According to r²SCAN, In3Sc2N5 [C2/m] has a shortest bond length from Sc to its first coordination sphere of 2.255 angstrom and a maximum first-shell Sc–neighbour separation r_max of 2.313 angstrom.